Computed values

When ordered Cd$_{0.5}$Zn$_{0.5}$Te (No. 156) is calculated with DFT-PBEsol (remark: without LO-TO splitting), the highest Γ-point phonon frequency is 176 cm-1.
We ran rigid-ion Morse (force field) on ordered Mg$_{0.2}$Zn$_{0.8}$O (No. 156) (under uniaxial strain of +1% in the [1$\bar{1}$00] direction) and found that its strain-induced change in total energy is 0.362 meV/atom and its applied uniaxial stress (σ > 0 for tension) is 0.999 GPa.
We ran DFT-PBEsol on low quartz (O$_2$Si) (at 1.5 gigapascals) and found that its cell parameter a is 4.881 angstrom, its unit cell dimension c is 5.391 angstrom, its density ρ is 2.691 g/cc, its nearest-neighbor distance averaged over all atoms is 1.619 angstrom, its minimum first-shell coordination distance d$_{min}$ of O is 1.619 angstrom and its longest O bond length in the first coordination shell is 1.624 angstrom. Experimentally, O2Si (α-quartz (low quartz), P3121) at ambient pressure has a density of 2.65 g/cm³. Experimentally, O2Si (α-quartz, P3121) at ambient pressure has a = 4.91, c = 5.371 Å (natural mineral, XRD Rietveld).
When CHf$_4$N$_3$ (No. 139) is calculated with LAK, the mean density of states in a window of roughly ±0.2 eV centred on E$_F$ is 0.238 states/eV per atom.